First-principles data

[r2SCAN] Ba2MoS4 (space group Pnma): V/N = 28.1 Å3/atom
[r2SCAN] La3Rh2Pt (space group R-3c): V/N = 25.4 Å3/atom
[r2SCAN] Rh2Pd2CdZn3 (space group P4/mmm): V/N = 14.3 Å3/atom
[r2SCAN] TaGa2Ge2 (space group Pmma): V/N = 17.8 Å3/atom
[r²SCAN+rVV10] InHfSbS5 (space group Pnma): V/N = 24.5 Å3/atom
[r²SCAN+U] TiV2O5 (space group P-1): V/N = 10.4 Å3/atom
[r2SCAN] Zn3MnVN4 (space group P1): V/N = 11.6 Å3/atom
[r²SCAN+rVV10] ScSbSe2 (space group P2_1/m): V/N = 27.6 Å3/atom
[r²SCAN+U] Mn2MoO6 (space group P-1): V/N = 11.2 Å3/atom
[r²SCAN+U] NiMoO3 (space group P1): V/N = 11.2 Å3/atom
[r2SCAN] LaNiSb (space group F-43m): V/N = 24.0 Å3/atom
[r2SCAN] Na3TbHfO5 (space group P2/c): V/N = 12.9 Å3/atom
[r2SCAN] Al2NbO5 (space group P21/c): V/N = 9.5 Å3/atom
[r2SCAN] Fe5Co3 (space group Im-3m): V/N = 11.4 Å3/atom
[r2SCAN] Zn2Au2O3 (space group C2/m): V/N = 13.4 Å3/atom
[r2SCAN] BaCrHfO6 (space group P-42_1m): V/N = 15.4 Å3/atom